Calculated properties

[DFT-PBEsol] tetragonal SrRbCl2Br (P4/mbm) (remark: doubtful): hole mass (harmonic mean over directions) = 1.640 m_e
[DFT-r2SCAN] SnC7 (P-43m): hole mass (harmonic mean over directions) = 0.346 m_e, energy of mixing from Sn and C in the Fd-3m structure = 1352 meV/atom